Within HSE12, Ag2CdGeTe2Se2 (C2) (+0.75% isotropic strain within the (100) plane) is found to have a calculated lowest direct bandgap of 0.987 eV.
Zr2TiNbN4 (P3m1) was studied in DFT (r2SCAN), where its density of states within about 0.2 eV of the Fermi energy equals 0.401 states/eV per atom.
Within PET-OMat-S (machine-learned potential), ordered Hg0.4Zn0.6S0.4Te0.6 (R3m) (+1% isotropic strain within the (10-10) plane) is found to have a wavenumber of the lowest-lying optical phonon at the Brillouin zone centre (negative if imaginary) of 19.95 cm⁻¹.
MgCu2VTe4 (I-42m) (on the lattice of MgCu2SnTe4) was studied in DFT (PBEsol) (remark: without LO-TO splitting), where its highest Γ-point phonon frequency equals 263 cm⁻¹.
HfV2In4 (I4/mmm) was studied in DFT (r2SCAN), where its density of states within about 0.2 eV of the Fermi energy equals 0.472 states/eV per atom.
Within HSEsol, Ti2ZnPb (P4/mmm) is found to have a mean atomic volume of 17.2 Å³ per atom.
Within MACE-MPA-0 (machine-learned potential), V2Co3 (I4/mmm) is found to have a mean atomic volume of 11.4 Å³ per atom.
TaZrS3Te (P3m1) was studied in rVV10, where its mean atomic volume equals 23.3 Å³ per atom.